Calculated properties

amorphous In-Ga-O with In:Ga = 1:1, O atom (bonded to 1 In and 2 Ga; to 2 In and 1 Ga without the defect; 1.79 Å from the defect) at an O vacancy (charge +2; the missing O was bonded to 1 In and 2 Ga; nearest metals Ga at 2.1 Å, In at 2.3 Å, Ga at 2.4 Å, Ga at 3.0 Å and In at 3.5 Å) | LAK on r²SCAN geometries (remark: such values missed their lab check; a learned potential made the glass) | ¹⁷O quadrupole coupling C_Q (eQV_zz/h): 4.67 MHz